(112̄0)-oriented H₂O₄Pb₃ surface [R3c] by r2SCAN+rVV10 → electron affinity at the semilocal level 2.73 eV, semi-local DFT ionization potential (IP) 5.05 eV
Rb3BO3 [P21/c], (100) surface by r2SCAN → electron affinity at the semilocal level -0.75 eV, semi-local DFT ionization potential (IP) 2.45 eV